First-principles data

monoclinic Cu2CdSiTeS3 (Cm, No. 8)
functional: HSE
theoretical band gap: 1.73 eV

orthorhombic HfAu2 (Immm, No. 71), (121)-oriented surface
functional: r²SCAN
work function: 4.55 eV

cubic HfTa3C4 (Pm-3m, No. 221)
functional: r²SCAN
formation energy: -0.80 eV per atom

orthorhombic Ti3BeP2 (Pnma, No. 62)
functional: r2SCAN+rVV10
shear modulus: 118 GPa
Young's modulus: 286 GPa

rhombohedral PbBi2Te4 (R-3m, No. 166), point defect Br_Te
functional: a hydrogen-like model (on r2SCAN+rVV10's band mass)
remark: a hydrogen-like estimate
defect's deepest level by HSE06, from the nearer band edge: 0.00 eV
Br's donor level below the conduction-band bottom, by HSE06: 0.00 eV

orthorhombic Sr2BiFeS5 (Pnma, No. 62)
functional: HSE
theoretical band gap: 2.13 eV

MnP-type nickel germanide, (011)-oriented surface, slab: large
functional: r²SCAN
adsorption energy of COOH by r2SCAN: -0.66 eV
adsorption energy of HCOO by r2SCAN: -1.62 eV
adsorption energy of COOH less that of HCOO by r2SCAN: 0.961 eV

hexagonal Ta2Fe3Ge (P63/mmc, No. 194), double counting: fixed, kelvin: 600
functional: r2SCAN+DMFT at 600 K with a fixed double counting
magnetic ions' share of the states at the poorer edge of the gap by DMFT, taken as 0 if there is no gap or a wide band sets it: 0.00 %